hexagonal Au₃Ag (P6̄m2, hexagonal) was studied in LDA (remark: doubtful: it includes the strain energy of another functional's geometry), where its formation energy from the elements equals 0.0 eV/atom.

orthorhombic ordered Hg₀.₂Zn₀.₈Te (Imm2, orthorhombic) was studied in LDA (remark: doubtful: it includes the strain energy of another functional's geometry), where its formation energy from the elements equals -0.2 eV/atom.

Within MACE-MPA-0 (machine-learned potential), tetragonal MnRu₃In₄Sn₄ (P4, tetragonal) is found to have a formation energy from the elements of -0.1 eV/atom.

Within r2SCAN, monoclinic Nb₂Pt₂Ag₃Pd₅ (Cm, monoclinic) is found to have a formation energy from the elements of -0.3 eV/atom.

Within HSE06, cubic RhPSe (P2₁3, cubic) is found to have a formation energy from the elements of -0.9 eV/atom.

Within MACE-MPA-0 (machine-learned potential), monoclinic Ba₂Ta₂O₇ (C2/m, monoclinic) is found to have a formation energy from the elements of -3.1 eV/atom.

Within r2SCAN, Na4C4PN3 (Fmm2) is found to have a formation energy from the elements of -0.1 eV/atom.

A two-dimensional (2D) nanosheet of trigonal PtPdTe₃Se (P3m1, trigonal) (1L) was studied in HSE06+D3(BJ) (remark: doubtful: it includes the strain energy of another functional's geometry), where its formation energy from the elements equals -0.2 eV/atom.

Within rev-vdW-DF2, SnSiS2Te2 (P21) is found to have a formation energy from the elements of -0.3 eV/atom.

tetragonal TlInAl₂Po₄ (I422, tetragonal) was studied in PET-MAD-S 1.6 (machine-learned potential), where its formation energy from the elements equals -0.3 eV/atom.

hexagonal ScPtSn (P6̄2m, hexagonal) was studied in PET-OMAD-S (machine-learned potential), where its formation energy from the elements equals -1.0 eV/atom.

La4Pd2Sn5 (C2/m) was studied in HSE06 (remark: doubtful: it includes the strain energy of another functional's geometry), where its formation energy from the elements equals -1.0 eV/atom.

Within AM05, LaUW2B8 (Amm2) (remark: doubtful: it includes the strain energy of another functional's geometry) is found to have a formation energy from the elements of -0.5 eV/atom.

Within rSCAN, Cs2P3 (Fmmm) (remark: doubtful: it includes the strain energy of another functional's geometry) is found to have a formation energy from the elements of -0.6 eV/atom.

monoclinic La₃LuO₆ (Cm, monoclinic) was studied in MACE-MPA-0 (machine-learned potential), where its formation energy from the elements equals -3.6 eV/atom.

Within r2SCAN, monoclinic La₃Al₄GaSnO₁₄ (C2, monoclinic) is found to have a formation energy from the elements of -3.2 eV/atom.

rhombohedral In₆AlP₇ (R3m, rhombohedral) was studied in r2SCAN+D4, where its formation energy from the elements equals -0.4 eV/atom.

orthorhombic ScGaAlP₃ (C222, orthorhombic) was studied in PBEsol, where its formation energy from the elements equals -0.6 eV/atom.

Within PET-OMAD-S (machine-learned potential), rhombohedral ordered ScTe₀.₅S₀.₅ (R3m, rhombohedral) is found to have a formation energy from the elements of -1.6 eV/atom.

Within PBEsol, cubic ScNi₄Au (F4̄3m, cubic) is found to have a formation energy from the elements of -0.4 eV/atom.

Within r2SCAN, rhombohedral Sn₂SO₃ (R3̄m, rhombohedral) is found to have a formation energy from the elements of -1.4 eV/atom.

Within r2SCAN+D3(BJ), monoclinic ordered Ga₀.₇₅Al₀.₂₅N (Cm, monoclinic) (remark: doubtful: it includes the strain energy of another functional's geometry) is found to have a formation energy from the elements of -1.0 eV/atom.

Within r2SCAN, hexagonal Sc₂N (P6₃mc, hexagonal) is found to have a formation energy from the elements of -1.4 eV/atom.

Within r2SCAN+D3(BJ)+SOC, Sr4Ca6Pd3Ir (P1) (remark: doubtful: it includes the strain energy of another functional's geometry) is found to have a formation energy from the elements of -0.4 eV/atom.